First-principles data

Q: What does r2SCAN+rVV10 give for the orthorhombic calcium zirconate (001)/tetragonal manganese(II) fluoride (100) interface?
A: The separation work is 1.55 J m-2, the closest atomic contact across the interface is 1.95 Å and the interfacial dipole is -1.15 eV.